[HSE06 on r2SCAN geometries] InP (F-43m), ordered alloy with Bi substituting for 1 of 8 P atoms, charge-neutral In8P7Bi cell with F-43m symmetry, sheared on the (111) plane in the [11-2] direction, remaining stresses relaxed to zero (remark: not checked against measurements; a rough estimate, from a coarse k-mesh; earlier instabilities weren't tested): ideal shear strength τ_max (estimated at the strain where the r2SCAN stress peaks) = 3.96 GPa
[rev-vdW-DF2 on r2SCAN+rVV10 geometries] a-InGaZnO4, reaction Zn-O + H2 → Zn-H + H-O of one molecule with one Zn-O bond, at one 1.99 Å bond picked for a low product, with the attacked Zn bonded to 4 O, and the leaving O to 1 Ga, 1 Zn and 1 In at angles of 100° and 116° to the bond (remark: barely checked against measurements; a learned potential made the glass; other bonds change too; probably about 0.2 eV too low, to judge by coupled cluster on molecules; the search is unsure in glasses with a metal; reducing the cations instead may be far more favourable): barrier height from the molecule's lowest-energy configuration adjacent to the bond = 0.44 eV
[PBEsol ΔSCF on r2SCAN+rVV10 geometries] amorphous HfO2 with 6.7 OH per nm², C atom (in C12H33HfN4; bonded to 3 H and N; one of 4 alike) of reacted Hf(NEtMe)4 (turned into C12H33HfN4 (with H from the slab, on O)), coverage 0.42 per nm² (remark: not checked against measurements; one small patch, and a learned potential made the glass; other products may be lower): C 1s CLS referenced to C bonded to 3 H and N in free Hf(NMeEt)4, average of 4 like atoms = -1.20 eV
[r2SCAN+rVV10] clean Ge(001)-2×1, reaction AsH2C(CH3)3(g) → AsHC(CH3)3* + H* (dissociative adsorption; AsHC(CH3)3 goes to the Ge atom and H to the Sn atom) at the two atoms of one dimer (bare Ge and bare Sn), 2.56 nm² cell (remark: not checked against measurements): adsorption energy prior to reaction, negative for binding = -1.36 eV, energy of the product relative to the separated reactants = -1.49 eV